DFT results

- Ta3TiW2Pt2 [I4mm]: MACE-MPA-0 (machine-learned potential) formation energy -0.4 eV per atom
- Al5P2BiSb2 [R3m, #160]: r2SCAN formation energy -0.3 eV per atom
- PbHg5S4Se2 [P3m1, #156]: TPSS (remark: doubtful: it includes the strain energy of another functional's geometry) formation energy -0.1 eV per atom
- LiNa2AgO2 [I4/mmm, #139]: MS0 formation energy -1.2 eV per atom